{"formula": "Si0.5Ge0.5(100) with Si–OH and Ge–H on every dimer, alternating sides along the dimer row", "case": "C atom (in C4F6; bonded to 2 F and C) of reacted hexafluorobutadiene (inserted into a surface Ge-Si bond), coverage 0.82 per nm²", "xc": "r²SCAN+rVV10", "remark": "one random arrangement of the alloy; other products may be lower", "carbon–fluorine bond length [Å]": 1.31, "length of the C–C bond [Å]": 1.33, "z − z(top heavy atom of the adsorbate-free surface) [Å]": 2.5}